DFT results

## aqueous cleavage of the Si-O bond of Si(C(CH$_3$)$_3$)(OH)$_2$-OSiH$_3$ (a cluster model of a low-k film or a silane's monolayer) by H$_3$PO$_4$, extra explicit waters: 3, etchant: 1 M, mechanism: associative
ωB97M-V/SMD//B3LYP-D4 results
remark: this method missed its lab check
electronic energy of the third intermediate relative to the separated reactants (adduct): 11.3 kJ/mol
electronic energy of the fourth transition state relative to the separated reactants (Si-O breaks): 11.5 kJ/mol
electronic energy of the product complex relative to the separated reactants: -40.3 kJ/mol